PBEsol on r²SCAN geometries run on hafnium nitride (Fm-3m, no. 225), Pt diffusion via vacancies, on N's site, paired with a vacancy of N (remark: the same calculation in r2SCAN missed its lab check) finished: diffusion activation energy at constant vacancy concentration = 3.42 eV
r²SCAN+rVV10 run on single Ti adatom on a free-standing pristine 1T-PtSe2 monolayer, at its deepest site finished: out-of-plane distance from the centre plane of the sheet = 0.38 Å, q_Bader(Ti) = 1.71 e, μ_Ti (Hirshfeld) = 0.00 μB, total spin moment M_tot = 0 μB, d_min(Ti–Pt) = 2.40 Å, d_min(Ti–Se) = 2.44 Å
r²SCAN-D4/SMD//B3LYP-D4 run on Si-N bond breaking by H2O (aqueous, Si3N4 cluster model Si(OH)3-NH2), no further explicit waters, etchant at 1 mol/L, associative path (remark: this method missed its lab check; the change with temperature is unreliable; ωB97M-V's Si-N barriers are far below those from measured etch rates) finished: log10 k (Eyring, per bond, k in s⁻¹, 80 °C, pure water) = 0.7, log10 k (Eyring, per bond, k in s⁻¹, 160 °C, pure water) = 2.1
TASK run on near-interface oxygen vacancy in a-SiO2/a-InGaZnO4, structural model 2, 3.4 Å into the amorphous InGaZnO4 from interface 2, at a site bonded to 1 Ga + 1 In + 1 Zn (remark: one site in one model; a metastable level in HSE06; the same calculation in HSE06 missed its lab check) finished: thermodynamic charge-state transition energy (+1/0) measured from the valence band top of amorphous InGaZnO4 = 1.23 eV
PBE0-D3(BJ)//ωB97X-D3(BJ) run on gas-phase dissociative ionization e⁻ + SiH3(nPr) → SiH3⁺ + nPr + 2 e⁻ (remark: not checked against measurements) finished: thermochemical threshold at 0 K = 11.67 eV
RPBE//rev-vdW-DF2 run on Ni(CH3N(CH3)CH2C(CH3)O) adsorbed on Ni-terminated δ-Ni2Si(100) (axes b < a < c) (remark: the same calculation in rev-vdW-DF2 missed its lab check) finished: formation energy E_f with respect to solid nickel and gaseous CH4, H2O, NH3 and H2 = 5.74 eV
r²SCAN+rVV10 run on Zr(NEtMe)4 adsorbed on bare NiSi(010), in the setting Pnma, whose b is the shortest axis, coverage 0.44 per nm², intact (remark: partly dissociated, with a bond stretched by over 18%; the thin slab distorts; the surface is metastable, as it has a lower form) finished: minimum Zr-Si distance between adsorbate Zr and surface Si = 3.09 Å, minimum Zr-Ni distance between adsorbate Zr and surface Ni = 2.99 Å, minimum N-Si distance between adsorbate N and surface Si = 1.84 Å, largest Δd(Zr-N) on adsorption = 0.378 Å, largest Δd(C-N) on adsorption = 0.062 Å, largest Δd(C-H) on adsorption = -0.013 Å
HSE06 hybrid DFT run on missing O atom with S added, near the boundary of amorphous HfO2 on amorphous In2O3, 0.6 Å into the amorphous In2O3 from interface 1 (remark: one site in one model; a lower structure may be missing; the passivant doesn't stay bonded at the defect; not checked against measurements) finished: binding energy E_b referenced to an isolated S atom, positive for a bound state, for the Fermi level at the valence band maximum of amorphous In2O3 = 5.80 eV, S binding energy with E_F at midgap of a-In2O3 (free-atom reference, positive = bound) = 3.76 eV